Calculations on the neutral point defect V_Hf (14-fold site) in Hf₅Fe₂Au in I4/mcm, #140 (32-atom cell) with r²SCAN yield a N(E) within ~0.4 eV of EF of 0.798 states/eV per atom. Calculations on the point defect In_Mg in geikielite (MgTiO₃) (1 in 8) with r²SCAN+D3(BJ) yield a substitutional energy of 4.27 eV. With r²SCAN, we obtain for the (100) surface of Tl2HSBr in P21/m (6.0 Å film) a surface energy γ of 0.10 J/m^2. Calculations on the point defect Se_S in Hg₂STe in I-42d, #122 (1 in 8) with MS1 (remark: doubtful: it includes the strain energy of another functional's geometry) yield a substitutional energy of -0.21 eV. Calculations on HfTi₂In in P4/mmm, #123 with GGA-PBEsol yield a mean atomic volume of 18.5 Å^3/atom. With PET-OMat-S (machine-learned potential), we obtain for the neutral point defect V_Ge in Sn₃GeSi₂ in I-4m2, #119 (30-atom cell, from the pure elements) an E_form of 1.62 eV. Calculations on NaSnF₂Br in P2₁/m, #11 with PET-MAD-S 1.6 (machine-learned potential) yield a mean atomic volume of 20.7 Å^3/atom. With GGA-PBEsol, we obtain for the (010) surface of InTiF5 in Imm2 (4.5 Å film) a calculated direct band gap of 3.171 eV.